With r2SCAN+rVV10, we obtain for Ta(OEt)5 adsorbed on α-cristobalite SiO2(101) with 4.9 single silanols per nm² (intact molecule, surface coverage 0.61 nm^-2) a deformation energy of the surface of 0.84 eV, a deformation energy of the adsorbate of 0.78 eV, an interaction energy of the deformed adsorbate and surface of -3.20 eV and a nonlocal dispersion term of the adsorption energy of -0.74 eV.
Calculations on gaseous BH(OH2) (name: aquahydridoboron) with ωB97X-D3(BJ) (remark: a structure keeps a stray imaginary mode; the neutral has a lower form) yield a zero-point energy of 0.897 eV and a highest harmonic wavenumber of 3911 cm-1.
With rev-vdW-DF2, we obtain for the reaction NH2* + O* → NH* + OH* on Si-terminated C49-TiSi2(021) (axes a < c < b) (remark: not checked against measurements) a reaction energy (each species adsorbed separately) of 0.50 eV.
With r2SCAN+rVV10, we obtain for one He atom in amorphous-phase HfSiO4 (transition state at the bottleneck of one cell, in a ring of 3 Hf, 4 Si and 7 O atoms, centered 1.92 Å from the nearest atom of the unperturbed glass, shortest contact He–O 2.16 Å) (remark: a learned potential made the glass) a Bader charge of He of -0.02 e, a largest displacement of an atom of the glass of 0.27 Å and a strain energy of the glass of 0.18 eV.
With RPBE//r2SCAN+rVV10, we obtain for the reaction C6H6N* + H2 → aniline + H* at a full inhibitor layer of aniline (bound by aniline → C6H6N* + ½ H2; 2.6 per nm²) on bare Mo(110) (1.54 nm² cell) (remark: r2SCAN+rVV10 missed its lab check on layers' densities and losses; a higher saddle may lie on the way) an activation barrier (from the adsorbed state) of 1.48 eV and a transition-state energy (relative to the separated reactants) of 1.50 eV.
Calculations on a C atom (in CO; bonded to O, and to 2 Si of the surface) of reacted CO (inserted into a surface Si-Si bond) on F–Si(100)(2×1) with one Si–F bond per dimer atom (coverage = 0.85/nm2) with r2SCAN ΔSCF on r2SCAN+rVV10 geometries (remark: not checked against measurements; other products may be lower; less sure, as electrons probably drifted into a level that the hole pulls down) yield a core-level C 1s binding-energy shift (relative to C bonded to O in gaseous CO) of -4.69 eV and a final-state (screening) part of the C 1s shift (relative to C bonded to O in gaseous CO) of -5.52 eV.
Calculations on a Si substitutional on Al in α-Al2O3 (space group R-3c) (defects of charge +1 at 1×10²⁰ cm⁻³, no scattering by free electrons or holes, mean over crystal directions) with PBEsol (partly with r2SCAN force constants) + T-matrix and Boltzmann transport (remark: the same calculation in r2SCAN missed its lab check on dopants that give free carriers; the defect's scattering is probably a little low) yield a reduction of the lattice thermal conductivity at 300 K of 3.5 % and an added thermal resistivity at 300 K of 0.99 m K/kW.
With LAK on r2SCAN geometries, we obtain for an In atom (bonded to 6 O at 2.07 to 2.30 Å) in amorphous indium gallium zinc oxide with an atomic ratio of In:Ga:Zn = 4:1:1 (quenched sample no. 4, free of defects) (remark: such values missed their lab check, which had only other elements; a learned potential made the glass) a quadrupole coupling C_Q of ¹¹⁵In of 157 MHz.